Relaxed structures from a DFT study of randomly placed Co atoms on Al sites in CoAl (Pm-3m); 2.8 per 100 lattice sites, or 6% of the Al sites, begun with parallel moments

They can include metastable forms, forms that only their symmetry keeps from distorting, and reference structures, such as a clean host or a free molecule. Many lattices were held, and may come from another functional. Learned potentials proposed many of the starting structures, and made any amorphous part.

A periodic cell (100 Al and 112 Co atoms, net moment 6.6 μB), relaxed in PBEsol with the lattice free:
212
Lattice="-0.0009 -11.2573 5.6326 2.8176 -5.6289 -11.2662 14.0792 2.8146 2.8144" pbc="T T T"
Al 9.853 -4.223 -9.854
Al 4.23 -7.036 -9.827
Co 2.82 -11.256 -8.447
Co 2.827 -8.433 -8.441
Co 5.635 -8.44 -8.448
Co 2.825 -5.636 -8.44
Co 5.631 -5.637 -8.44
Co 8.45 -5.626 -8.445
Co 11.256 -5.62 -8.443
Al 4.232 -12.658 -7.036
Al 7.043 -9.851 -7.02
Al 4.223 -9.823 -7.044
Co 4.244 -7.037 -7.016
Al 7.017 -7.035 -7.022
Al 9.854 -7.001 -7.042
Al 12.669 -7.033 -7.04
Al 4.233 -4.254 -7.038
Al 7.072 -4.225 -7.04
Co 9.844 -4.229 -7.038
Al 12.641 -4.221 -7.039
Al 15.489 -4.221 -7.041
Co 2.818 -14.073 -5.633
Co 5.636 -14.075 -5.633
Co 2.819 -11.256 -5.632
Co 11.26 -11.257 -5.634
Co 5.642 -11.245 -5.623
Co 8.437 -11.242 -5.623
Co 2.819 -8.436 -5.632
Co 5.62 -8.44 -5.648
Co 8.457 -8.438 -5.645
Co 11.263 -8.441 -5.634
Co 14.082 -8.443 -5.634
Co 2.819 -5.632 -5.632
Co 5.641 -5.641 -5.628
Co 8.437 -5.642 -5.626
Co 11.259 -5.624 -5.635
Co 14.081 -5.626 -5.634
Co 2.819 -2.82 -5.632
Co 5.634 -2.819 -5.636
Co 8.451 -2.821 -5.638
Co 11.253 -2.818 -5.64
Co 14.082 -2.817 -5.634
Al 4.247 -7.034 -4.25
Al 9.85 -4.224 -4.258
Al 4.228 -15.482 -4.221
Al 7.04 -15.481 -4.222
Al 4.231 -12.665 -4.224
Al 9.851 -12.665 -4.224
Al 12.665 -12.669 -4.225
Al 7.044 -12.64 -4.224
Al 12.666 -9.85 -4.227
Al 4.247 -9.85 -4.225
Al 9.828 -9.849 -4.227
Al 15.491 -9.849 -4.225
Co 7.03 -9.744 -4.239
Co 7.035 -7.124 -4.24
Al 9.829 -7.037 -4.227
Al 12.668 -7.033 -4.228
Al 15.49 -7.032 -4.225
Co 1.417 -4.228 -4.235
Al 4.2 -4.223 -4.227
Al 7.037 -4.25 -4.227
Al 12.674 -4.22 -4.226
Al 15.519 -4.22 -4.226
Al 9.851 -1.406 -4.225
Al 12.669 -1.41 -4.228
Al 15.492 -1.411 -4.196
Co 2.82 -14.075 -2.814
Co 5.635 -14.076 -2.816
Co 8.453 -14.081 -2.814
Co 11.254 -14.081 -2.811
Co 14.081 -14.075 -2.818
Co 2.818 -11.258 -2.819
Co 11.261 -11.256 -2.817
Co 14.081 -11.259 -2.819
Co 5.645 -11.242 -2.83
Co 8.436 -11.242 -2.827
Co 2.815 -8.442 -2.822
Co 5.627 -8.443 -2.813
Co 8.448 -8.441 -2.816
Co 11.263 -8.443 -2.818
Co 14.08 -8.443 -2.82
Co 2.816 -5.626 -2.825
Co 5.642 -5.644 -2.834
Co 8.437 -5.642 -2.831
Co 11.259 -5.628 -2.821
Co 14.081 -5.626 -2.819
Co 2.812 -2.821 -2.825
Co 5.634 -2.815 -2.82
Co 8.445 -2.816 -2.82
Co 11.26 -2.815 -2.818
Co 14.084 -2.813 -2.816
Al 4.232 -12.666 -1.411
Al 7.041 -12.665 -1.413
Al 9.847 -12.69 -1.414
Al 12.669 -12.668 -1.411
Al 15.492 -12.669 -1.403
Al 9.853 -9.854 -1.41
Al 12.671 -9.851 -1.411
Al 15.491 -9.851 -1.41
Al 1.41 -9.849 -1.412
Al 4.223 -9.85 -1.409
Al 7.04 -9.848 -1.433
Al 1.411 -7.035 -1.413
Al 4.224 -7.033 -1.414
Al 7.039 -7.036 -1.437
Al 9.853 -7.035 -1.41
Al 12.67 -7.034 -1.414
Al 15.492 -7.029 -1.414
Al 1.412 -4.222 -1.442
Al 4.228 -4.226 -1.416
Al 7.038 -4.223 -1.417
Al 9.849 -4.224 -1.419
Al 12.669 -4.221 -1.413
Al 15.491 -4.191 -1.412
Al 1.411 -1.409 -1.407
Al 4.224 -1.41 -1.412
Al 7.04 -1.379 -1.412
Al 9.854 -1.407 -1.41
Al 12.7 -1.409 -1.412
Co 2.816 -11.256 -0.001
Co 5.635 -11.253 -0.003
Co 8.445 -11.254 -0.003
Co 11.261 -11.257 -0.004
Co 14.081 -11.259 -0.002
Co 2.815 -8.442 0.001
Co 5.633 -8.442 -0.001
Co 8.444 -8.443 -0.001
Co 11.265 -8.444 0
Co 14.08 -8.442 -0.005
Co 2.817 -5.629 -0.001
Co 5.633 -5.628 -0.001
Co 8.444 -5.629 -0.002
Co 11.26 -5.63 0
Co 14.079 -5.628 -0.005
Co 2.817 -2.816 -0.004
Co 5.635 -2.815 -0.005
Co 8.444 -2.815 -0.004
Co 11.261 -2.813 -0.004
Co 14.085 -2.807 -0.011
Co 0.004 -0.002 0.002
Co 2.816 -0.001 -0.001
Co 5.638 0.004 -0.006
Co 8.438 0.007 -0.004
Co 11.262 0.001 -0.005
Co 14.085 -0.006 -0.009
Al 1.411 -12.697 1.406
Al 4.228 -12.664 1.406
Al 7.04 -12.669 1.402
Al 1.409 -9.854 1.409
Al 12.673 -9.854 1.409
Al 15.49 -9.852 1.406
Al 4.226 -9.849 1.407
Al 7.039 -9.848 1.43
Al 9.852 -9.85 1.407
Al 1.41 -7.034 1.41
Al 4.227 -7.036 1.41
Al 7.038 -7.037 1.406
Al 9.85 -7.038 1.409
Al 12.672 -7.036 1.408
Al 1.412 -4.218 1.407
Al 4.225 -4.218 1.411
Al 7.037 -4.219 1.409
Al 9.852 -4.219 1.405
Al 12.673 -4.217 1.403
Al 4.225 -1.407 1.409
Al 7.037 -1.405 1.409
Al 9.85 -1.402 1.406
Al 12.672 -1.404 1.405
Al 9.851 1.407 1.408
Al 12.674 1.405 1.405
Co 2.817 -11.257 2.814
Co 5.639 -11.252 2.816
Co 8.44 -11.25 2.819
Co 11.261 -11.257 2.818
Co 14.084 -11.266 2.818
Co 2.816 -8.444 2.818
Co 5.636 -8.449 2.821
Co 8.438 -8.447 2.822
Co 11.261 -8.444 2.817
Co 14.082 -8.443 2.815
Co 2.817 -5.627 2.818
Co 5.633 -5.629 2.818
Co 8.444 -5.628 2.818
Co 11.263 -5.626 2.815
Co 14.081 -5.627 2.815
Co 5.632 -2.813 2.819
Co 8.446 -2.812 2.817
Co 11.263 -2.811 2.816
Co 14.083 -2.811 2.813
Co 11.261 0.003 2.818
Co 14.084 0 2.815
Al 1.413 -9.851 4.226
Al 4.252 -9.852 4.224
Al 9.823 -9.851 4.224
Al 12.67 -9.851 4.222
Co 7.036 -9.849 4.229
Al 7.033 -7.061 4.23
Al 4.225 -7.035 4.229
Al 9.85 -7.036 4.226
Al 12.672 -7.036 4.224
Al 7.039 -4.221 4.224
Al 9.852 -4.22 4.226
Al 12.674 -4.219 4.223
Al 12.676 -1.401 4.226
Co 5.635 -8.453 5.632
Co 8.438 -8.45 5.63
Co 11.261 -8.445 5.629
Co 14.082 -8.444 5.629
Co 11.263 -5.628 5.633
Co 14.082 -5.628 5.633
Al 12.672 -7.039 7.04

A periodic cell (100 Al and 112 Co atoms, net moment 17.7 μB), relaxed in PBEsol with the lattice free:
212
Lattice="-2.8148 5.6414 -11.2785 2.8163 -11.282 -5.6393 -14.0764 -2.8197 0.0011" pbc="T T T"
Al -12.693 -7.051 -15.505
Al -9.852 -7.051 -15.503
Al -7.034 -7.052 -15.475
Al -4.22 -7.051 -15.504
Al -7.032 -4.232 -15.504
Al -4.199 -4.233 -15.505
Co -1.411 -4.232 -15.507
Co -11.259 -8.456 -14.093
Co -8.435 -8.452 -14.084
Co -8.434 -5.65 -14.086
Co -14.082 -5.646 -14.1
Co -11.26 -5.645 -14.093
Co -5.63 -5.647 -14.094
Co -2.806 -5.634 -14.102
Co -0.009 -5.635 -14.102
Co -14.078 -2.819 -14.099
Co -11.26 -2.82 -14.098
Co -8.44 -2.822 -14.093
Co -5.631 -2.822 -14.095
Co -2.809 -2.823 -14.101
Al -12.675 -9.866 -12.684
Al -9.852 -9.893 -12.686
Al -12.671 -7.057 -12.68
Al -9.823 -7.053 -12.684
Co -7.018 -7.051 -12.671
Al -1.413 -7.051 -12.664
Al -4.24 -7.05 -12.673
Al -7.03 -4.265 -12.681
Al -12.671 -4.233 -12.688
Al -9.85 -4.233 -12.685
Al -4.226 -4.226 -12.689
Al -1.405 -4.227 -12.711
Al -15.483 -1.407 -12.686
Al -12.669 -1.409 -12.686
Al -9.852 -1.411 -12.686
Al -7.034 -1.415 -12.684
Al -4.221 -1.412 -12.687
Al -1.407 -1.409 -12.686
Al -7.038 1.413 -12.686
Al -4.223 1.411 -12.688
Co -11.26 -8.46 -11.278
Co -8.437 -8.453 -11.282
Co -2.818 -8.473 -11.295
Co -5.614 -8.439 -11.279
Co -0.02 -8.448 -11.267
Co -5.618 -5.663 -11.272
Co -0.022 -5.652 -11.264
Co -14.079 -5.641 -11.273
Co -11.261 -5.642 -11.277
Co -8.439 -5.649 -11.277
Co -2.814 -5.628 -11.291
Co -14.075 -2.816 -11.275
Co -11.263 -2.819 -11.278
Co -8.44 -2.82 -11.278
Co -5.633 -2.819 -11.274
Co -2.812 -2.818 -11.275
Co -14.072 0.002 -11.276
Co -11.262 -0.001 -11.277
Co -8.442 -0.002 -11.277
Co -5.632 0 -11.276
Co -2.815 0.003 -11.277
Co -14.075 2.826 -11.275
Co -11.256 2.824 -11.274
Co -8.449 2.822 -11.276
Co -5.629 2.822 -11.279
Co -2.818 2.821 -11.277
Al -12.698 -9.873 -9.872
Al -9.852 -9.871 -9.873
Al -7.032 -9.871 -9.874
Al -4.222 -9.849 -9.872
Al -12.673 -7.056 -9.869
Al -9.849 -7.052 -9.868
Al -7.01 -7.054 -9.893
Co -4.115 -7.051 -9.883
Co -1.524 -7.054 -9.875
Al -4.224 -4.252 -9.868
Al -1.412 -4.254 -9.869
Al -12.668 -4.229 -9.866
Al -9.848 -4.229 -9.866
Al -7.035 -4.233 -9.866
Al -9.851 -1.409 -9.866
Al -4.222 -1.414 -9.867
Al -1.406 -1.41 -9.865
Al -15.482 1.413 -9.864
Al -12.664 1.415 -9.86
Al -9.851 1.408 -9.86
Al -7.039 1.413 -9.864
Al -4.227 1.413 -9.864
Al -1.408 1.414 -9.865
Al -4.225 4.256 -9.865
Al -12.667 -1.407 -9.835
Al -7.038 -1.41 -9.835
Co -11.26 -11.28 -8.464
Co -8.444 -11.284 -8.46
Co -5.626 -11.285 -8.463
Co -11.262 -8.464 -8.461
Co -8.443 -8.463 -8.46
Co -5.616 -8.451 -8.472
Co -0.02 -8.449 -8.474
Co -5.617 -5.656 -8.471
Co -0.018 -5.657 -8.473
Co -11.264 -5.643 -8.457
Co -8.44 -5.646 -8.458
Co -11.26 -2.813 -8.45
Co -5.636 -2.814 -8.453
Co -2.816 -2.819 -8.457
Co 0 -2.821 -8.459
Co -5.636 -0.006 -8.453
Co -2.817 0.001 -8.457
Co -5.631 2.823 -8.458
Co -2.819 2.825 -8.459
Co -2.817 -8.472 -8.448
Co -2.814 -5.634 -8.447
Co -14.073 -2.81 -8.449
Co -8.438 -2.812 -8.447
Co -14.073 -0.002 -8.447
Co -11.26 -0.005 -8.442
Co -8.44 -0.005 -8.446
Co -8.447 2.829 -8.45
Al -9.855 -12.691 -7.051
Al -7.031 -9.869 -7.055
Al -12.675 -7.056 -7.055
Al -9.853 -7.053 -7.05
Al -7.033 -7.051 -7.056
Al -4.221 -7.053 -7.073
Al -1.408 -7.055 -7.071
Al 1.404 -7.054 -7.055
Al -9.85 -4.232 -7.051
Al -7.032 -4.21 -7.054
Al -1.412 -1.409 -7.051
Al -7.039 1.382 -7.054
Al -4.218 1.409 -7.052
Al -9.854 -9.874 -7.049
Al -4.225 -9.875 -7.047
Al -1.407 -9.875 -7.048
Al 1.403 -9.865 -7.034
Al -12.669 -4.203 -7.05
Al -4.228 -4.229 -7.048
Al -1.405 -4.23 -7.048
Co -12.659 -1.406 -7.047
Al -9.844 -1.406 -7.048
Co -7.042 -1.407 -7.046
Al -4.253 -1.41 -7.049
Al -9.846 1.444 -7.042
Al -1.392 1.418 -7.045
Co -11.262 -2.811 -5.651
Co -8.438 -2.815 -5.651
Co -11.261 -0.006 -5.651
Co -8.437 -0.006 -5.65
Co -11.266 -11.287 -5.635
Co -8.442 -11.282 -5.638
Co -5.626 -11.284 -5.636
Co -2.817 -11.285 -5.636
Co 0.005 -11.277 -5.638
Co 2.809 -11.274 -5.635
Co -11.263 -8.462 -5.638
Co -8.442 -8.464 -5.639
Co -5.628 -8.461 -5.638
Co -2.815 -8.462 -5.636
Co 0.003 -8.467 -5.634
Co -11.265 -5.642 -5.642
Co -8.442 -5.645 -5.643
Co -5.63 -5.646 -5.64
Co -2.816 -5.642 -5.638
Co 0 -5.645 -5.639
Co -14.074 -2.811 -5.649
Co -5.635 -2.816 -5.647
Co -2.815 -2.818 -5.64
Co 0.001 -2.82 -5.642
Co -14.075 -0.002 -5.647
Co -5.637 -0.005 -5.649
Co -2.818 0.001 -5.641
Al -12.669 -1.408 -4.261
Al -7.037 -1.408 -4.263
Al -9.853 -9.874 -4.228
Al -7.033 -9.876 -4.224
Al -12.669 -7.053 -4.231
Al -9.854 -7.05 -4.231
Al -7.035 -7.053 -4.229
Al -4.221 -7.053 -4.231
Al -1.408 -7.053 -4.231
Al 1.408 -7.077 -4.23
Al -12.668 -4.225 -4.232
Al -9.852 -4.226 -4.236
Al -7.037 -4.229 -4.233
Al -4.225 -4.229 -4.233
Al -1.407 -4.231 -4.232
Al -9.85 -1.409 -4.233
Al -4.225 -1.405 -4.232
Al -1.405 -1.404 -4.233
Al -4.23 1.434 -4.233
Al -1.413 1.416 -4.23
Co -11.261 -5.637 -2.82
Co -8.446 -5.639 -2.821
Co -5.629 -5.641 -2.818
Co -2.816 -5.639 -2.819
Co 0.002 -5.64 -2.82
Co -14.076 -2.814 -2.821
Co -11.261 -2.816 -2.82
Co -8.442 -2.818 -2.82
Co -5.631 -2.818 -2.82
Co -2.813 -2.819 -2.822
Co 0.001 -2.819 -2.821
Co -5.635 -0.002 -2.823
Co -2.817 0.002 -2.824
Al -12.67 -4.226 -1.406
Al -9.853 -4.226 -1.408
Al -7.037 -4.231 -1.407
Al -9.851 -1.409 -1.409
Al -7.036 -1.409 -1.41
Al -4.223 -1.407 -1.409
Al -1.407 -1.406 -1.412

A periodic cell (100 Al and 112 Co atoms, net moment 17.7 μB), relaxed in PBEsol with the lattice free:
212
Lattice="-0.0003 -5.6366 11.272 -8.4541 8.4515 5.6344 -11.2743 -8.4538 -2.8171" pbc="T T T"
Al -12.683 -7.044 -1.409
Al -9.866 -7.043 -1.41
Co -11.277 -8.455 0.001
Co -14.091 -5.637 0
Co -11.274 -5.633 -0.002
Co -8.45 -5.633 -0.007
Co -8.449 -2.822 -0.008
Co -5.644 -2.821 -0.007
Al -12.682 -7.046 1.413
Al -9.863 -7.044 1.409
Al -15.497 -4.225 1.41
Al -12.681 -4.227 1.41
Al -9.863 -4.229 1.408
Al -7.048 -4.227 1.379
Al -4.232 -4.228 1.408
Al -12.683 -1.41 1.405
Al -9.862 -1.414 1.408
Al -7.048 -1.412 1.404
Al -4.231 -1.413 1.405
Al -1.41 -1.409 1.411
Al -4.226 1.407 1.406
Co -11.277 -11.265 2.826
Co -11.276 -8.453 2.825
Co -8.453 -8.452 2.822
Co -14.087 -5.638 2.822
Co -11.276 -5.639 2.821
Co -8.451 -5.636 2.819
Co -5.642 -5.633 2.82
Co -16.907 -2.821 2.818
Co -14.092 -2.819 2.817
Co -11.271 -2.819 2.819
Co -8.456 -2.82 2.819
Co -5.64 -2.82 2.817
Co -2.818 -2.817 2.819
Co -16.904 0.004 2.815
Co -14.098 0.002 2.814
Co -11.271 -0.004 2.815
Co -8.457 -0.004 2.817
Co -5.638 -0.002 2.816
Co -2.817 -0.004 2.816
Co -8.454 2.816 2.816
Co -5.635 2.814 2.818
Al -9.889 -9.862 4.234
Co -12.68 -9.847 4.246
Al -9.86 -7.045 4.229
Al -15.496 -4.229 4.231
Al -12.68 -4.23 4.232
Al -9.864 -4.232 4.233
Al -7.049 -4.227 4.229
Al -4.228 -4.228 4.232
Al -18.316 -1.407 4.225
Al -15.499 -1.406 4.227
Al -12.684 -1.409 4.226
Al -7.048 -1.412 4.228
Al -4.228 -1.411 4.229
Al -15.499 1.433 4.197
Al -12.681 1.405 4.227
Al -9.865 1.405 4.226
Al -7.048 1.404 4.229
Al -4.224 1.405 4.23
Al -12.711 4.224 4.224
Al -9.869 4.224 4.224
Al -7.045 4.225 4.227
Al -12.682 -7.071 4.259
Al -7.047 -7.046 4.258
Al -9.864 -1.413 4.259
Al -1.408 -1.408 4.259
Co -11.28 -11.269 5.638
Co -14.087 -8.454 5.636
Co -8.448 -8.452 5.649
Co -11.279 -8.449 5.642
Co -14.087 -5.642 5.64
Co -11.277 -5.646 5.645
Co -8.452 -5.645 5.649
Co -5.642 -5.643 5.642
Co -16.91 -2.819 5.637
Co -14.089 -2.818 5.639
Co -11.272 -2.814 5.644
Co -8.459 -2.815 5.646
Co -5.639 -2.816 5.641
Co -2.813 -2.811 5.643
Co -16.906 0.001 5.633
Co -14.094 0 5.635
Co -11.269 -0.006 5.641
Co -8.457 -0.007 5.641
Co -5.638 -0.005 5.638
Co -2.812 -0.002 5.642
Co -14.101 2.819 5.628
Co -11.273 2.818 5.635
Co -8.457 2.816 5.636
Co -5.637 2.817 5.636
Co -11.273 5.631 5.633
Co -8.455 5.634 5.635
Al -9.868 -9.865 7.045
Al -12.684 -9.835 7.019
Co -12.678 -7.059 7.032
Al -15.471 -7.047 7.044
Al -9.867 -7.043 7.046
Al -4.256 -7.048 7.046
Al -12.684 -4.26 7.045
Al -7.045 -4.258 7.045
Al -15.499 -4.229 7.049
Al -9.866 -4.201 7.045
Al -4.228 -4.227 7.047
Al -1.409 -4.196 7.047
Al -18.316 -1.407 7.047
Al -15.497 -1.409 7.046
Al -12.657 -1.412 7.045
Co -9.866 -1.413 7.046
Al -7.072 -1.413 7.045
Al -4.203 -1.409 7.046
Al -15.501 1.407 7.044
Al -12.687 1.409 7.042
Al -9.865 1.376 7.043
Al -7.046 1.406 7.045
Al -4.228 1.408 7.045
Al -9.864 4.221 7.044
Al -7.045 4.226 7.046
Co -7.054 -7.065 7.057
Co -8.442 -11.272 8.45
Co -14.089 -8.455 8.447
Co -8.447 -8.454 8.445
Co -5.647 -8.459 8.448
Co -11.28 -8.45 8.445
Co -14.09 -5.642 8.447
Co -11.278 -5.647 8.443
Co -8.453 -5.646 8.445
Co -11.274 -2.817 8.445
Co -8.459 -2.815 8.443
Co -5.641 -2.816 8.449
Co -11.273 -0.005 8.448
Co -8.46 -0.006 8.448
Co -11.278 -11.27 8.451
Co -16.908 -5.639 8.452
Co -5.642 -5.642 8.452
Co -2.816 -5.638 8.452
Co -16.909 -2.819 8.456
Co -14.092 -2.82 8.451
Co -2.813 -2.813 8.452
Co -14.094 -0.001 8.453
Co -5.639 -0.002 8.452
Co -11.272 2.815 8.451
Co -8.457 2.815 8.451
Co -5.636 2.817 8.456
Co -8.455 5.638 8.453
Co -7.049 -9.862 9.836
Al -7.046 -7.074 9.833
Al -12.685 -7.045 9.83
Al -9.867 -1.413 9.829
Al -12.68 -9.861 9.857
Al -9.84 -9.862 9.859
Al -15.498 -7.047 9.862
Al -9.868 -7.047 9.861
Al -4.229 -7.047 9.859
Al -18.316 -4.225 9.867
Al -15.498 -4.229 9.893
Al -12.683 -4.227 9.861
Al -9.866 -4.233 9.856
Al -7.05 -4.231 9.856
Al -4.229 -4.227 9.856
Al -1.406 -4.224 9.862
Al -15.504 -1.412 9.865
Al -12.687 -1.412 9.865
Al -7.047 -1.412 9.86
Al -4.23 -1.411 9.86
Al -12.684 1.404 9.863
Al -9.864 1.406 9.862
Al -7.044 1.407 9.861
Al -9.864 4.225 9.864
Al -7.047 4.227 9.865
Co -14.09 -8.454 11.273
Co -11.275 -8.456 11.269
Co -16.904 -5.633 11.277
Co -14.094 -5.633 11.276
Co -11.277 -5.639 11.272
Co -8.453 -5.641 11.267
Co -5.641 -5.638 11.266
Co -2.818 -5.637 11.271
Co -0.002 -5.635 11.27
Co -16.898 -2.819 11.281
Co -14.101 -2.819 11.281
Co -11.271 -2.822 11.27
Co -8.457 -2.819 11.269
Co -5.638 -2.82 11.272
Co -2.817 -2.818 11.268
Co -14.101 -0.004 11.28
Co -11.269 -0.003 11.271
Co -8.456 -0.003 11.271
Co -5.637 -0.001 11.269
Co -11.271 2.814 11.276
Co -8.456 2.816 11.274
Al -15.499 -7.014 12.68
Al -18.289 -4.226 12.68
Co -15.5 -4.212 12.691
Al -12.713 -4.23 12.68
Al -9.867 -4.233 12.677
Al -7.049 -4.232 12.678
Al -15.499 -1.414 12.703
Al -12.678 -1.412 12.678
Al -9.865 -1.411 12.675
Al -7.045 -1.41 12.68
Al -4.224 -1.408 12.679
Al -9.866 1.409 12.681
Al -7.043 1.409 12.682
Co -14.101 -2.821 14.084
Co -11.272 -2.822 14.087
Co -11.272 -0.004 14.088
Co -8.454 -0.003 14.089
Co -5.634 -0.003 14.092
Co -8.455 2.818 14.089
Al -9.864 1.407 15.496
Al -7.043 1.41 15.498
